Calculated properties

tetragonal TiMo₅Si₂ (#115), (001) face, terminated by Ti over Mo₂Si
functional: r2SCAN
WF: 3.55 eV

Cu2ZrIn (Fm-3m), (111) surface, ending in Cu over In
functional: r2SCAN
WF: 3.63 eV

orthorhombic Ca₃Al₂Si₂ (#71), (011) face, terminated by Ca over Ca and Si
functional: r2SCAN
WF: 3.05 eV

rhombohedral Zr₃Pt₄ (#148), (101̄1) face, terminated by a half-occupied layer of Zr₂Pt over Pt
functional: r2SCAN
WF: 4.08 eV

orthorhombic ScGeSe₃ (#36), (010) face, terminated by Se over Se and Ge
functional: r2SCAN+rVV10
WF: 5.76 eV

tetragonal ordered Mg₁.₅Zn₀.₅In (#123), (001) face, terminated by Mg over In
functional: r2SCAN
WF: 3.89 eV

orthorhombic Mn₃Co₃Ga₂ (#47), (100) face, terminated by MnCoGa₂ over Mn₂Co₂
functional: r2SCAN
WF: 4.59 eV

monoclinic Ba₂In₃Sn (#8), (100) face, terminated by Ba over In
functional: r2SCAN
WF: 2.42 eV